Calculated properties

crystal, system, theory, remark, result
one H atom captured in an O vacancy in a-InGaZnO_x (In:Ga:Zn = 4:1:1), "mean over 3 sites with 2 In + 1 Ga + 1 Zn around the site, Fermi level at the conduction band minimum, against ½O2 and ½H2", HSE06, "a learned potential made the glass; not checked against measurements; some of its traps are shallow in r2SCAN, and may ionise in a larger cell", "defect formation energy, q = -1 4.75 eV"
surface reaction Ta(NH2)Cl2* → TaCl2* + NH2* on the N termination of ε-phase TaN(10-11), -, rev-vdW-DF2, -, "tantalum-nitrogen distance in the activated complex (bond being broken) 3.37 Å; magnitude of the imaginary vibrational wavenumber at the saddle point, slab kept rigid 135 cm⁻¹; net QTAIM charge on the adsorbate in the transition state -0.15 e; ZPE correction to E_a,fwd -0.06 eV"
amorphous Al2O3 with 7.2×10¹⁴ OH/cm², "tricarbonyl(cycloheptatriene)molybdenum adsorbed on a full inhibitor layer of aniline (bound by aniline + OH* → C6H6N* + H2O; 4.5 per nm²), lateral cell area: 1.11 nm²", r2SCAN+rVV10, not checked against measurements; one patch of a glass that a learned potential made; the slab has a lower form, energy change on adsorption of the intact molecule (negative if bound) -0.59 eV
wurtzite-structure AlN containing 16.7 at.% beryllium and 16.7 at.% titanium relative to total cations, "σ = 0, single SQS configuration, Al32Be8Ti8N48", r2SCAN+rVV10, -, longitudinal sound velocity v_33^D 9.59 km s⁻¹